* bare Ru(0001) vs. methylated a-SiO2 as a SiOCH model (2.8 nm⁻² Si-CH3, 1.4 nm⁻² OH), initial uptake of bis(acetylacetonato)dicarbonylruthenium after the inhibitor (dimethylamino)trimethylsilane (100 Pa; a full layer wherever it stays), precursor at 10 Pa: transition-state theory on optB88-vdW//r²SCAN+rVV10 (no better than guessing on published processes) (remark: r2SCAN+rVV10 missed its lab check on sticking probabilities; first steps on ideal surfaces, not a film's selectivity; one patch of a glass that a learned potential made; the limits are for a further step that takes 1 s or no time; the slab may have a lower form; this approach missed its lab check on selectivity; uptake on Ru(0001) is rough; uptake on SiOCH is rough) lower limit of log10 of the uptake rate on Ru(0001) over that on SiOCH (250 °C) 9.8, lower limit of log10 of the uptake rate on Ru(0001) over that on SiOCH (350 °C) 6.2, upper limit of log10 of the uptake rate on Ru(0001) over that on SiOCH (250 °C) 11.5, upper limit of log10 of the uptake rate on Ru(0001) over that on SiOCH (350 °C) 9.7